According to PET-MAD-S 1.6 (machine-learned potential), Rh4Pt5 (I4/mmm) has a Hill-averaged shear modulus GH of 91.03 GPa, a Hill-averaged Young's modulus of 241.9 GPa, an elastic modulus C11 of 363.0 GPa, an elastic modulus C12 of 160.1 GPa, an elastic modulus C13 of 186.1 GPa and an elastic modulus C33 of 328.7 GPa.
According to PET-MAD-S 1.6+D3(BJ) (machine-learned potential), Fr3KBrCl3 (Amm2) has a Hill-averaged shear modulus GH of 3.84 GPa, a Hill-averaged Young's modulus of 10.51 GPa, a highest zone-center phonon frequency of the computed cell of 118.7 cm⁻¹, a ΔE_mix vs. Cmmm Fr3KBr4 and Cmmm Fr3KCl4 of -3.060 meV/atom, a νH of 0.369 and a longitudinal wave velocity of the polycrystalline aggregate of 2.046 km/s.